{"compound": "TmPaS4", "space_group": "P2/m", "method": "r²SCAN+rVV10", "remark": "4f levels left out", "E_form (SOC) [eV/atom]": -2.005}
{"compound": "Cl5CoFr2", "space_group": "No. 107", "method": "HSE06", "largest absolute integrated magnetization in any Co atomic sphere [Bohr magnetons]": 2.01}
{"compound": "LuNbO4", "space_group": "No. 13", "system": "Co on the Nb site, in the growth that favours it most", "method": "r²SCAN with HSE06 band edges", "remark": "further charges may be stable", "defect formation energy E^f for a mid-gap Fermi level [eV]": 1.62}
{"compound": "As2IrTh2", "space_group": "No. 194", "system": "193Ir Mössbauer spectrum", "method": "r²SCAN", "electric quadrupole splitting at the iridium nucleus [mm/s]": 5.10, "V_zz at the Ir nucleus [×10²¹ V/m²]": 33.1, "quadrupole asymmetry parameter for iridium": 0.00}
{"compound": "CrSe3V", "space_group": "No. 11", "method": "r²SCAN+SOC", "μ_orb of Cr (spins ∥ b) [Bohr magnetons]": 0.003, "orbital moment per Cr atom for M ∥ [0.94 0 1] [Bohr magnetons]": 0.003, "orbital moment per V atom for M ∥ [0.94 0 1] [Bohr magnetons]": -0.015}
{"compound": "CoIr5", "space_group": "C2/m", "method": "r²SCAN+SOC", "orbital moment per Co atom for M ∥ [0.88 0 1] [Bohr magnetons]": 0.073, "μ_orb of Co (spins ∥ b) [Bohr magnetons]": 0.059}
{"compound": "Ti6IrAs2", "space_group": "P-62m", "method": "r²SCAN", "V_zz at the Ir nucleus [×10²¹ V/m²]": 44.6, "quadrupole asymmetry parameter for iridium": 0.01, "unsigned quadrupole coupling constant (QCC) of Ir [MHz]": 879, "highest ν_NQR(Ir) [MHz]": 440}
{"compound": "CuHf3Mn2", "space_group": "No. 123", "method": "r²SCAN+SOC", "orbital magnetic moment of copper with spins along c [Bohr magnetons]": 0.013, "μ_orb of Cu (spins ∥ a) [Bohr magnetons]": 0.009}